DFT results

At the r2SCAN level, CdBe4S2Se3 [Imm2] (remark: doubtful) shows a directional harmonic mean hole mass ⟨1/mh*⟩⁻¹ of 0.575 m_e.
According to PBEsol, Co3Ir3Mo2 [Pm, monoclinic] has a ΔHf of -0.2 eV atom⁻¹.
According to PBEsol, NiCu4Al2 [R-3m] (+2.4% uniaxial strain along [11-20]) has a volume per atom of 12 Å³/atom.
At the PBEsol+DMFT level, Ta2MoSe4 [C2/m, monoclinic] shows a largest screened d-shell local moment in the paramagnetic phase of 0.488 μ_B, a largest unscreened (instantaneous) d-shell local moment of 1.812 μ_B and a m*/m_band of 1.255.